First-principles data

compound, symmetry, functional, calculated E_onset − E_g [eV], optical absorption edge at 10 μm⁻¹ (direct transitions only) [eV], 589 nm absorption coefficient due to k-conserving transitions [per μm], ideal PCE at 0.5 μm absorber thickness (direct transitions only) [%]
Au4AtCl3, Cmm2, r²SCAN shifted to the HSE06 gap + spin-orbit coupling, 0.63, 2.97, 0.63, 16.4
Cs₂NbI₄F₂, "I4/mmm, tetragonal", r²SCAN+rVV10 shifted to the HSE06 gap, 0.24, 2.99, 0.00, 1.9